{"formula": "(001) tetragonal Ag5InMg4 surface", "sg": "No. 123", "xc": "RPBE", "remark": "on the In side of (001), nearest to In", "barrier to splitting gaseous H2 in RPBE [eV]": 1.23, "transition-state energy for splitting H2 in RPBE [eV]": 1.23, "energy of H2's fragments side by side in RPBE [eV]": 0.85}
{"formula": "(10-12) trigonal AlCo3Fe2 surface", "sg": "No. 164", "xc": "RPBE", "remark": "on (10−12), nearest to Co", "barrier to splitting gaseous H2 in RPBE [eV]": 0.14, "transition-state energy for splitting H2 in RPBE [eV]": 0.14}
{"formula": "(11-1) monoclinic Ga2Mg7Pd2 surface", "sg": "No. 12", "xc": "RPBE", "remark": "on (11−1), next to Pd", "barrier to splitting gaseous H2 in RPBE [eV]": 0.46, "transition-state energy for splitting H2 in RPBE [eV]": 0.46}
{"formula": "(010) CrB-type SiSr surface", "xc": "RPBE", "remark": "on (010), next to Si and Sr", "barrier to splitting gaseous H2 in RPBE [eV]": 0.38, "transition-state energy for splitting H2 in RPBE [eV]": 0.38, "energy of H2's fragments side by side in RPBE [eV]": 0.03}
{"formula": "Mn7InN2", "sg": "P4/mmm", "case": "(001) surface", "xc": "RPBE", "remark": "on the Mn2N side of (001), next to Mn", "barrier to splitting gaseous H2 in RPBE [eV]": 0.54, "transition-state energy for splitting H2 in RPBE [eV]": 0.54, "energy of H2's fragments side by side in RPBE [eV]": -0.13}
{"formula": "(0001) hexagonal Fe6Ge6Hf surface", "sg": "No. 191", "xc": "RPBE", "remark": "on (0001), nearest to Fe", "barrier to splitting gaseous H2 in RPBE [eV]": 0.35, "transition-state energy for splitting H2 in RPBE [eV]": 0.35}
{"formula": "La2CuO4", "sg": "Cmce", "case": "(010) surface", "xc": "RPBE", "remark": "on (010), next to La and O", "barrier to splitting gaseous H2 in RPBE [eV]": 0.17, "barrier to splitting adsorbed H2 in RPBE [eV]": 0.29, "transition-state energy for splitting H2 in RPBE [eV]": 0.17, "energy of H2's fragments side by side in RPBE [eV]": -0.10}
{"formula": "(211) cubic Nd3Se4 surface", "sg": "No. 220", "xc": "RPBE", "remark": "on the first side of (211), next to Nd", "barrier to splitting gaseous H2 in RPBE [eV]": 0.257, "transition-state energy for splitting H2 in RPBE [eV]": 0.26, "energy of H2's fragments side by side in RPBE [eV]": -0.90}
{"formula": "(130) post-perovskite CaIrO3 surface", "xc": "RPBE", "remark": "on (130), next to Ir and O", "barrier to splitting gaseous H2 in RPBE [eV]": 0.15, "barrier to splitting adsorbed H2 in RPBE [eV]": 0.48, "transition-state energy for splitting H2 in RPBE [eV]": 0.15, "energy of H2's fragments side by side in RPBE [eV]": -1.06}
{"formula": "(131) monoclinic O6Sr5Y surface", "sg": "No. 12", "xc": "RPBE", "remark": "on (131), next to O and Sr", "barrier to splitting gaseous H2 in RPBE [eV]": 0.603, "transition-state energy for splitting H2 in RPBE [eV]": 0.60, "energy of H2's fragments side by side in RPBE [eV]": 0.52}
{"formula": "(01-12) rhombohedral ordered ErTe0.5S0.5 surface", "sg": "No. 160", "xc": "RPBE", "remark": "on the Er side of (01−12), nearest to Er", "barrier to splitting gaseous H2 in RPBE [eV]": 0.08, "transition-state energy for splitting H2 in RPBE [eV]": 0.08}
{"formula": "(123) orthorhombic In9Mg2Sr3 surface", "sg": "No. 71", "xc": "RPBE", "remark": "on (123), next to In, Mg and Sr", "barrier to splitting gaseous H2 in RPBE [eV]": 0.842, "transition-state energy for splitting H2 in RPBE [eV]": 0.84, "energy of H2's fragments side by side in RPBE [eV]": 0.24}
{"formula": "Ta4N5", "sg": "I4/m", "case": "(001) surface", "xc": "RPBE", "remark": "on (001), next to N and Ta", "barrier to splitting gaseous H2 in RPBE [eV]": 0.66, "transition-state energy for splitting H2 in RPBE [eV]": 0.66}
{"formula": "(0001) α-CTa2 surface", "xc": "RPBE", "remark": "on (0001), nearest to Ta", "barrier to splitting gaseous H2 in RPBE [eV]": 0.05}
{"formula": "Mn6Ga2N", "sg": "P4/mmm", "case": "(001) surface", "xc": "RPBE", "remark": "on the Mn2N side of (001), next to Mn", "barrier to splitting gaseous H2 in RPBE [eV]": 0.31, "transition-state energy for splitting H2 in RPBE [eV]": 0.31, "energy of H2's fragments side by side in RPBE [eV]": -0.01}
{"formula": "(110) β-As2Cu2O7 surface", "xc": "RPBE", "remark": "on (110), next to Cu and O", "barrier to splitting gaseous H2 in RPBE [eV]": 0.66, "transition-state energy for splitting H2 in RPBE [eV]": 0.66, "energy of H2's fragments side by side in RPBE [eV]": 0.17}
{"formula": "(111) tetragonal CuPt2Tm surface", "sg": "No. 123", "xc": "RPBE", "remark": "on (111), nearest to Pt", "barrier to splitting gaseous H2 in RPBE [eV]": 0.32, "transition-state energy for splitting H2 in RPBE [eV]": 0.32}
{"formula": "(001) orthorhombic As4Cd2Ge surface", "sg": "No. 62", "xc": "RPBE", "remark": "on (001), next to As and Cd", "barrier to splitting gaseous H2 in RPBE [eV]": 1.18, "transition-state energy for splitting H2 in RPBE [eV]": 1.18, "energy of H2's fragments side by side in RPBE [eV]": 0.75}
{"formula": "BiRu2O6", "sg": "P-31m", "case": "(0001) surface", "xc": "RPBE", "remark": "on (0001), nearest to Bi and O", "barrier to splitting gaseous H2 in RPBE [eV]": 0.80, "transition-state energy for splitting H2 in RPBE [eV]": 0.80}
{"formula": "(101) tetragonal AlFe surface", "sg": "No. 123", "xc": "RPBE", "remark": "on (101), nearest to Fe", "barrier to splitting gaseous H2 in RPBE [eV]": 0.19, "transition-state energy for splitting H2 in RPBE [eV]": 0.19}
{"formula": "(010) orthorhombic BNbPd surface", "sg": "No. 63", "xc": "RPBE", "remark": "on (010), next to Pd", "barrier to splitting gaseous H2 in RPBE [eV]": 0.38, "transition-state energy for splitting H2 in RPBE [eV]": 0.38}
{"formula": "YRu2Si2", "sg": "I4/mmm", "case": "(001) surface", "xc": "RPBE", "remark": "on (001), next to Si and Y", "barrier to splitting gaseous H2 in RPBE [eV]": 0.46, "barrier to splitting adsorbed H2 in RPBE [eV]": 0.53, "transition-state energy for splitting H2 in RPBE [eV]": 0.46, "energy of H2's fragments side by side in RPBE [eV]": -0.28}
{"formula": "TiRuAs", "sg": "Ima2", "case": "(110) surface", "xc": "RPBE", "remark": "on (110), next to Ru and Ti", "barrier to splitting gaseous H2 in RPBE [eV]": 0.08, "energy of H2's fragments side by side in RPBE [eV]": -0.39}
{"formula": "tetragonal WSi2", "sg": "I4/mmm", "case": "(110) surface", "xc": "RPBE", "remark": "on (110), nearest to W", "barrier to splitting gaseous H2 in RPBE [eV]": 0.043}